Computed values

With r²SCAN, we obtain for the (10-12) surface of CaMgS2 in P3m1 a surface energy of 0.60 J/m2.